DD-RSH-CAM gives a neutral Rb-on-K antisite in RbK2IrH6 (Fm-3m) (30-atom cell) a calculated maximum bandgap in the neighbourhood of the Fermi energy of 6.495 eV and a calculated HOMO-LUMO gap of 6.495 eV.
r²SCAN gives ScPdAg (100) (No. 107) (8.5 Å thick) an average nearest-neighbour interatomic distance of 2.729 Å, a z_max − z_min of the slab's atomic positions of 7.043 Å and a shortest interatomic distance d_min of 2.640 Å.
SevenNet-0 (machine-learned potential) gives BaCuCrTeS₂ (No. 11) a transverse sound velocity vt of the polycrystalline aggregate of 1.883 km/s and a Debye temperature ΘD from the average sound velocity of 218.1 K.
GGA-PBEsol predicts that YCo₂Ge₂ (100) (No. 139) (7.8 Å thick) has a mean density of states in a window of roughly ±0.2 eV centred on EF of 0.853 states/eV per atom.
PBEsol+DMFT predicts that Hf₄Mn₃Ir (No. 47) has a maximum long-time d-shell magnetic moment in the paramagnetic phase of 0.540 μB, a largest instantaneous d-shell magnetic moment of 1.925 μB and a quasiparticle mass enhancement of 1.446.
r²SCAN gives PdAuNiSn₂ (112̄0) (No. 156) (4.4 Å thick) a mean density of states in a window of roughly ±0.2 eV centred on EF of 0.538 states/eV per atom.
r²SCAN predicts that UMo₂O₆ (No. 12) has a magnetization M of 0.22 μ_B/atom.
AM05 predicts that the (100) surface of TiNi3 (I4/mmm) (3.5 Å film) has a mean density of states in a window of roughly ±0.2 eV centred on EF of 1.172 states/eV per atom.